Computed values

At the optB88-vdW on rev-vdW-DF2 geometries level, an ordered monolayer of the alcohol C8H18O (R-OH → RO* + ½ H2, R = octyl) on unmodified copper (111) (4.55 molecules/nm², 1 per cell) (remark: not checked against measurements; noisy by about 0.05 eV) shows a work function of the uncoated surface of 5.08 eV.